{"compound": "amorphous TiO₂ with 4.1 OH/nm²", "system": "pyridine adsorbed, 1.46 nm² supercell", "method": "r²SCAN+rVV10", "remark": "one patch of a glass that a learned potential made", "d(N_ads–Ti_surf), shortest [angstrom]": 2.25, "total Bader charge of the adsorbed molecule [e]": 0.12}